First-principles data

At the r2SCAN level, ScMgCuAg intermetallic (F-43m, #216) shows a shear elastic modulus of 35.6 GPa, a modulus of elasticity of 93.5 GPa, a Poisson ratio (ν) of 0.31, a ρ_calc of 5.71 g/cm3, a B of 83.9 GPa and an A^U of 0.90.
According to r2SCAN, Al5Ge (Cmmm) has a shear elastic modulus of 22.6 GPa, a modulus of elasticity of 62.4 GPa, a Poisson ratio (ν) of 0.38, a ρ_calc of 3.54 g/cm3, a B of 85.0 GPa and an A^U of 0.32.
According to r2SCAN, La2In3Sn3 intermetallic (Pmmm, #47) has a shear elastic modulus of 26.9 GPa, a modulus of elasticity of 69.8 GPa, a Poisson ratio (ν) of 0.30, a ρ_calc of 7.42 g/cm3, a B of 57.3 GPa and an A^U of 0.22.
At the r2SCAN level, Rb2Pb2Ge2O7 (P-3m1) shows a shear elastic modulus of 24.7 GPa, a modulus of elasticity of 62.0 GPa, a Poisson ratio (ν) of 0.25, a ρ_calc of 5.79 g/cm3, a B of 38.9 GPa and an A^U of 1.1.
At the r2SCAN level, ordered YZn2Ga1.5Al0.5 (P-4m2, #115) shows a shear elastic modulus of 56.1 GPa, a modulus of elasticity of 139 GPa, a Poisson ratio (ν) of 0.24, a ρ_calc of 6.26 g/cm3, a B of 88.2 GPa and an A^U of 0.09.
At the r2SCAN level, the copper nickel selenide CuNiSe2 (P-1, #2) shows a shear elastic modulus of 29.2 GPa, a modulus of elasticity of 75.9 GPa, a Poisson ratio (ν) of 0.30, a ρ_calc of 6.47 g/cm3, a B of 58.9 GPa and an A^U of 0.76.
According to r2SCAN, the lanthanum cobalt ruthenium germanide LaCoRuGe2 (I-4m2, #119) has a shear elastic modulus of 70.8 GPa, a modulus of elasticity of 178 GPa, a Poisson ratio (ν) of 0.25, a ρ_calc of 8.21 g/cm3, a B of 118 GPa and an A^U of 0.32.
At the r2SCAN level, La2Co2In intermetallic (Cmmm, #65) shows a shear elastic modulus of 27.7 GPa, a modulus of elasticity of 71.8 GPa, a Poisson ratio (ν) of 0.29, a ρ_calc of 7.05 g/cm3, a B of 56.8 GPa and an A^U of 0.46.
According to r2SCAN, La4B3C4 (P2/m, #10) has a shear elastic modulus of 39.9 GPa, a modulus of elasticity of 105 GPa, a Poisson ratio (ν) of 0.31, a ρ_calc of 5.62 g/cm3, a B of 91.6 GPa and an A^U of 3.0.
According to r2SCAN, RbHS2O7 (P2_1/c, #14) has a shear elastic modulus of 6.9 GPa, a modulus of elasticity of 17.8 GPa, a Poisson ratio (ν) of 0.29, a ρ_calc of 2.66 g/cm3, a B of 13.5 GPa and an A^U of 1.0.
According to r2SCAN, MnAg2Au6 intermetallic (C2/m, #12) has a shear elastic modulus of 30.8 GPa, a modulus of elasticity of 85.8 GPa, a Poisson ratio (ν) of 0.39, a ρ_calc of 15.6 g/cm3, a B of 135 GPa and an A^U of 0.91.
At the r2SCAN+rVV10 level, (C4H4N2)(C2I2F4) (P-1, #2) shows a shear elastic modulus of 6.1 GPa, a modulus of elasticity of 15.7 GPa, a Poisson ratio (ν) of 0.29, a ρ_calc of 2.84 g/cm3, a B of 10.3 GPa and an A^U of 5.5.